Computed values

## cubic CrCu7 [Fm-3m, cubic]
r2SCAN results
energy of formation: 0.1 eV per atom